First-principles data

1. amorphous InGaZnO4 with 6.9 OH groups/nm², surface O atom (bonded to Ga and In, and to Hf of the adsorbate; 0.4 Å below the adsorbate-free surface's top heavy atom) beside reacted Hf(NEtMe)4 (turned into C12H33HfN4 (with H from the slab, on Ga and O)), 0.43 nm⁻² coverage: r²SCAN on r²SCAN+rVV10 geometries (remark: one small patch, and a learned potential made the glass; the surface is metastable, as it has a lower form; other products may be lower) ground-state QTAIM charge of O -1.29 e, net Bader charge of the core-ionized oxygen atom, core-hole charge included -0.79 e
2. rhombohedral LaAlO3 (R-3c), Mg on Al's site next to a vacancy of Al, charge -2, atom: O with 1 O at 1.49 Å, 1 Al at 2.09 Å and 4 La at 2.59 to 2.82 Å, 1.8 Å from the defect: r²SCAN O Bader charge q (ground state) -0.82 e, defect-induced change in the Bader charge on oxygen 0.73 e
3. monoclinic zirconium dioxide (P21/c, no. 14), Ti_Zr-C_O, O site (3 × Zr, 2.05–2.16 Å), q = +2: r²SCAN Bader partial charge q on one oxygen atom lying 1.7 Å from the defect center -1.21 e, Bader partial charge q on one oxygen atom lying 1.8 Å from the defect center -1.22 e, Bader partial charge q on one oxygen atom lying 2.3 Å from the defect center -1.34 e, Bader partial charge q on one oxygen atom lying 2.6 Å from the defect center -1.32 e, Bader partial charge q on one zirconium atom lying 2.8 Å from the defect center 2.64 e, Bader partial charge q on one oxygen atom lying 2.9 Å from the defect center -1.31 e
4. amorphous HfO2 between W(110) electrodes with 6.2 more O per nm², added O atom (bonded to 3 W at 2.11 to 2.26 Å and 2 Hf at 2.41 to 2.43 Å; 1.4 Å outside the electrode's outer plane) at interstitial O (1.4 Å outside the electrode's outer plane) in a stack: r²SCAN (remark: one small model of the interface; the stack has a lower, rebuilt form) ground-state QTAIM charge of O -1.28 e
5. fluorinated monoclinic HfO2(001) with 7.6 × 10¹⁴ bridging F atoms/cm², O atom (bonded to H and C; donating an H bond to O) of intact adsorbed HCOOH, 0.95 nm⁻² coverage: r²SCAN on r²SCAN+rVV10 geometries (remark: one of several forms of this termination; the surface is metastable, as it has a lower form) ground-state QTAIM charge of O -1.22 e, net Bader charge of the core-ionized oxygen atom, core-hole charge included -0.69 e, core-hole-induced increase in the adsorbate's Bader electron count (overestimates CT) 0.17
6. bare GaAs(110), O atom (bonded to H and O) of intact adsorbed H2O2, coverage 0.74 per nm²: r²SCAN on r²SCAN+rVV10 geometries (remark: at best metastable, as a reacted form is lower; less sure, as electrons probably drifted into a level that the hole pulls down) net Bader charge of the core-ionized oxygen atom, core-hole charge included -0.41 e, core-hole-induced increase in the adsorbate's Bader electron count (overestimates CT) 0.65
7. bare Al(111), O atom (bonded to C and Si; O-C 1.47 Å, O-Si 1.66 Å) of intact adsorbed Si(OEt)4, coverage 0.91 per nm²: r²SCAN on r²SCAN+rVV10 geometries (remark: the hole is probably overscreened in this small cell) net Bader charge of the core-ionized oxygen atom, core-hole charge included -0.87 e, core-hole-induced increase in the adsorbate's Bader electron count (overestimates CT) 0.36
8. TiN(001)/a-Ta2O5/TiN(001) (+5.2 O/nm²), O atom (bonded to 2 Ta at 1.90 to 2.05 Å with an angle of 130°; 1.8 Å from the defect's centre; 3.2 Å into the amorphous Ta2O5 from the electrode's outer plane) at an O vacancy (1.9 Å into the amorphous Ta2O5 from the electrode's outer plane) in a stack: r²SCAN (remark: one small model of the interface; a lower structure may be missing) ground-state QTAIM charge of O -1.24 e, on-site electron population difference, core-hole state minus ground state, in bands within ~1 eV of E_F 0.00
9. bare Cu(111), O atom (in CO; bonded to C) of the adsorbed product of the step CoCp(CO)2 → Co(C5H5)(CO)* + CO*, coverage 1.14 per nm²: r²SCAN on r²SCAN+rVV10 geometries (remark: not fully relaxed in its magnetic state; the product may have lower forms) ground-state QTAIM charge of O -1.11 e, net Bader charge of the core-ionized oxygen atom, core-hole charge included -0.74 e, core-hole-induced increase in the adsorbate's Bader electron count (overestimates CT) 1.02
10. α-quartz SiO2(0001) surface at a geminal hydroxyl coverage of 9.7 nm⁻², surface O atom (bonded to H and Si, and to Si of the adsorbate; donating an H bond to O; 0.1 Å above the adsorbate-free surface's top heavy atom) beside intact adsorbed SiCl2, 0.70 nm⁻² coverage: r²SCAN on r²SCAN+rVV10 geometries ground-state QTAIM charge of O -1.55 e, net Bader charge of the core-ionized oxygen atom, core-hole charge included -0.96 e
11. bixbyite yttria, V_O-Ge_Y, Y site (6 × O, 2.25–2.33 Å), q = -1: r²SCAN Bader partial charge q on one oxygen atom lying 3.5 Å from the defect center -1.49 e, Bader partial charge q on one yttrium atom lying 3.6 Å from the defect center 2.15 e, Bader partial charge q on one oxygen atom lying 3.6 Å from the defect center -1.42 e, Bader partial charge q on one oxygen atom lying 3.7 Å from the defect center -1.49 e, Bader partial charge q on one yttrium atom lying 3.7 Å from the defect center 2.16 e, Bader partial charge q on one yttrium atom lying 4.1 Å from the defect center 2.21 e
12. ordered Hf0.5Zr0.5O2 (Pc, no. 7), V_O-Ta_Hf, polar orthorhombic phase, alternating Hf/Zr (001) layers, charge state -3, O site coordinated by 2 Zr (2.04–2.16 Å) and 1 Hf (2.13 Å): r²SCAN average partial charge from Bader analysis of 2 oxygen atoms 3.2 Å away from the defect center -1.34 e, average partial charge from Bader analysis of 3 oxygen atoms 3.5 Å away from the defect center -1.35 e, Bader partial charge q on one oxygen atom lying 3.6 Å from the defect center -1.31 e, Bader partial charge q on one oxygen atom lying 3.7 Å from the defect center -1.29 e, Bader partial charge q on one oxygen atom lying 4.0 Å from the defect center -1.35 e, Bader partial charge q on one oxygen atom lying 4.9 Å from the defect center -1.34 e